crystal; space group; theory; result
LuHBr; P4/nmm; r2SCAN+rVV10; "density 8.00 g/cm³; energy above competing phases 263 meV/atom; cohesive energy 3.90 eV/atom; states at Fermi level 0.48 per eV per atom"
barium platinum phosphide BaPtP; P-6m2; optB86b-vdW; formation energy -1.09 eV per atom
mercury tin fluoride Hg2SnF4; I4/m; r2SCAN+rVV10 with independent particles and HSE06's gap, at 589 nm; "birefringence at 589 nm, if that lies below the direct gap 0.554; refractive index at 589 nm, if that lies below the direct gap 2.42"
strontium mercury bismuth antimonide SrHgBiSb; I4/mmm; r2SCAN+rVV10; volume 29.8 Å³ per atom